{"formula": "Ga3Al2As4Sb", "sg": "R3m", "xc": "r2SCAN+SOC", "volume per atom [A^3/atom]": 24}